Simulation summary

compound, space group, system, method, remark, result
AlRhH6, R-3m, -, HSE06, -, computed E_g 0.00 eV
Sn3PbSi, R3m, -, SCAN+rVV10, -, computed E_g 0.00 eV
CuZnBi, F-43m, in the unit cell of CuSnBi, optB88-vdW, without LO-TO splitting, highest-frequency Γ mode without LO–TO splitting 84 1/cm
LaY4Ta2O12, Cm, -, PBEsol, -, S-wave velocity of the polycrystalline material 3.182 km s⁻¹; elastic Debye temperature θ_D 444.3 K
LiAgCaPbBr6, R3, -, rSCAN, -, direction-averaged hole mass m_h (harmonic mean) 3.422 mₑ
AgCuGa2SeSTe2, P1, -, BEEF-vdW, doubtful: the gap is so narrow that the bands may be inverted, direction-averaged hole mass m_h (harmonic mean) 0.127 mₑ
CsAlC2S6, R-3, -, r2SCAN, -, "computed direct gap E_g,dir 1.306 eV"
Mg2Pt5Cu, I4/mmm, -, PBEsol, -, average volume per atom 14.6 Å^3/atom
Ge4S2SeTe, R3m, -, PBEsol, without LO-TO splitting, highest-frequency Γ mode without LO–TO splitting 240 1/cm
As2CuO4, P4/ncc, -, HSE06, not the ground state, computed E_g 2.18 eV
TiGeO4, Cmmm, -, r2SCAN, -, enthalpy of formation -2.60 eV/atom
Mn2N, P63/mmc, at 4 GPa, LAK, -, electronic DOS in a window of about ±0.2 eV centered on the Fermi energy 0.865 states/eV per atom
Sc2MgO4, R3m, -, LDA, -, direction-averaged hole mass m_h (harmonic mean) 1.017 mₑ
KGa2F7, Cmmm, -, r2SCAN, -, enthalpy of formation -2.88 eV/atom
ordered AlP0.6As0.4, Imm2, -, HSE06, -, enthalpy of formation -0.69 eV/atom
Cs3RbAu2P2, Pm, -, r2SCAN+SOC, -, average volume per atom 34.3 Å^3/atom
ZrWMo2, Fm-3m, -, r2SCAN, -, average volume per atom 16.8 Å^3/atom
Pb4Zn2S3Se3, P3m1, -, optB88-vdW, -, "computed direct gap E_g,dir 1.394 eV"
InS, Pnnm, ε_biax = +1% in the (100) plane, PBEsol, -, E_strain 0.886 meV/atom; mean in-plane normal stress in the tension-positive convention 0.622 GPa
Cs2NaAlCl6, Fm-3m, -, AM05, -, average volume per atom 27.9 Å^3/atom
Mg2SnGeP4, I-4, -, LDA, doubtful: it includes the strain energy of another functional's geometry, enthalpy of formation -0.30 eV/atom
NiCu3Ag2, P-3m1, +1% uniaxial strain along [0001], PET-OMAD-S (machine-learned potential), -, E_strain 0.706 meV/atom; uniaxial stress (tension positive) 1.746 GPa
K2MgSnS4, I-42m, -, TM, -, average volume per atom 24.1 Å^3/atom
Ga2Al2N3P, Cmm2, ε_biax = +0.5% in the (001) plane, PBEsol, -, lowest zone-centre optic mode frequency (negative when imaginary) 147.7 1/cm